Computed values

Compound, Space group, Theory, Remark, Formation energy per atom [eV/atom]
AlRhF6, R-3, DFT-PBEsol, -, -2.50
Nb3CON, Imm2, DFT-PBEsol, -, -1.24
Ge3Si4C7, R3m, AM05, doubtful: it includes the strain energy of another functional's geometry, 0.03
LaZnPO, R-3m, DFT (LDA), doubtful: it includes the strain energy of another functional's geometry, -2.04
TaSi2C3, P6_3mc, DFT-r2SCAN, -, -0.10
Pb2P2Te5, P-3m1, DFT (LDA), -, -0.04
ZrPbS3Se, Cmc2_1, PET-OMat-S+D3(BJ) (machine-learned potential), -, -0.93
BaSr2SnO, P4/mmm, DFT (LDA), -, -1.66
Ca2MgB2O6, C2/m, r2SCAN+D3(BJ)-ATM, -, -3.09
NaMgBi, R-3m, PBEsol+D3(BJ), doubtful: it includes the strain energy of another functional's geometry, -0.35
V3Ag, Pm-3n, MACE-MPA-0 (machine-learned potential), -, 0.32
Al4SnSiS2, I-4, PET-OMat-S (machine-learned potential), -, -0.31
GaBNAs, P-6m2, MS-PBEl, doubtful: it includes the strain energy of another functional's geometry, 0.20
InCu2SiS4, I-42m, DFT-HSE06, doubtful: it includes the strain energy of another functional's geometry, -0.51
SrCaPb2O6, Pmc2_1, DFT-PBEsol, -, -1.81
In2Ga2BN5, I-4m2, DFT-PBEsol, -, -0.17